Calculated properties

crystal & space group & system & functional & remark & result \\
\hline
galena (PbS) & Fm-3m & interstitial Na & HSE & a lower state may be missing; this method missed its lab check & most positive stable charge state 1 e; lowest stable charge state 0.00 e \\
Zn2SnO4 & P4122 & Ti on Zn's site, on the 4a site with 6 O neighbours at a mean 2.13 Å & HSE & a further charge may be stable; this method missed its lab check & most positive stable charge state 2 e \\
ordered Mg$_{0.125}$Zn$_{0.875}$Se & No. 216 & Hf at the Zn position (Hf$_{\mathrm{Zn}}$), ordered compound, not a random alloy, Wyckoff site 4b, 4 × Se at d$_{avg}$ = 2.47 Å & r²SCAN with HSE06 band edges & a lower state may be missing; a further charge may be stable & most positive stable charge state 2 e; lowest stable charge state 0.00 e \\
luzonite Ga$_{0.75}$Al$_{0.25}$As & No. 215 & vanadium at the Al position, alloy with ordered site occupancies & r²SCAN with HSE06 band edges & this method missed its lab check & most positive stable charge state 0.00 e; lowest stable charge state -1 e \\
rhombohedral perovskite LaAlO$_{3}$ & - & Bi at the La position (Bi$_{\mathrm{La}}$) & DD-RSH-CAM & a further charge may be stable & most positive stable charge state 0.00 e; lowest stable charge state -2 e \\
ordered Mg$_{0.25}$Zn$_{0.75}$Se & No. 215 & Sc at the Mg position (Sc$_{\mathrm{Mg}}$), alloy with ordered site occupancies & HSE & a further charge may be stable; this method missed its lab check & most positive stable charge state 1 e; lowest stable charge state 0.00 e \\